## Zr3CN2 in P-6m2, neutral Zr vacancy (site 3 of 4), 36-atom cell, from the pure elements
PBEsol results
E_f: 8.34 eV